Simulation summary

Compound, Space group, Method, Bulk modulus [GPa]
orthorhombic SrMg2Ga4, "Immm, no. 71", r2SCAN meta-GGA, 50
BaY2O4, Cmcm, r2SCAN meta-GGA, 123
orthorhombic CaAuZn2Al, "Imm2, no. 44", r2SCAN meta-GGA, 73
tetragonal Ba2SrIn2O6, "I4/mmm, no. 139", r2SCAN meta-GGA, 104